DFT results

Crystal; Case; Theory; Remark; Excess energy of the S_Ir–V_Ir defect complex over the most favorable S state there [eV]
S diffusion along the coincidence interface of Ir(111) with bcc Ta(110); domain matching at 6:5 surface unit cells, 19.5° twist, Ta carrying strains of 0.8% and -1.3%; PBEsol; "the same calculation in r2SCAN missed its lab check; an idealized interface; metastable, as the host can rebuild around the defect"; 0.66